Calculated properties

* Cs2RbAlCl6 (Fm-3m): r2SCAN+rVV10 electron band mass 0.42 m₀